PET-OMat-S (machine-learned potential) run on RhNi2Ag in P3m1 finished: Hill shear modulus = 58.66 GPa, isotropic Young's modulus in the Voigt–Reuss–Hill (VRH) scheme = 157.2 GPa, elastic stiffness c11 = 265.8 GPa, elastic stiffness c12 = 134.9 GPa, elastic stiffness c13 = 101.5 GPa, elastic stiffness c33 = 266.6 GPa
GGA-PBEsol run on Pb2ZrSnO6 in P4mm (remark: without LO-TO splitting) finished: highest-frequency Γ mode without LO–TO splitting = 720 1/cm